Calculated properties

- terbium palladium germanide TbPdGe (Imm2, orthorhombic): DFT (r2SCAN) cell volume per atom 20 Å³/atom
- LiNd2Si2 (P4/mbm), (210) surface: DFT (r2SCAN) surface energy σ 1.1 J m-2